First-principles data

r2SCAN+rVV10 gives AlNa₄NH₄ [P4/mmm] a V/N of 14 Å^3/atom.
r2SCAN meta-GGA predicts that MoZr₃N₅ [Pmc2₁] has a V/N of 12 Å^3/atom.
r2SCAN+rVV10 gives Mo₂Sb₃P₂ [P3m1] a V/N of 21 Å^3/atom.
r2SCAN+rVV10 gives RuAg₃Cl₆ [C2/m] a V/N of 22 Å^3/atom.